Simulation summary

Within r²SCAN-L, In substituting for Ca in CaSc2O4 (Cmcm) (1 in 6) (remark: doubtful: it includes the strain energy of another functional's geometry) is found to have a substitution energy of 5.3 eV.